Computed values

With PBEsol, we obtain for C14 Fe2Hf a formation enthalpy of -0.36 eV atom⁻¹.
With WC, we obtain for GaNbC2 in P63mc a calculated energy band gap of 0.30 eV.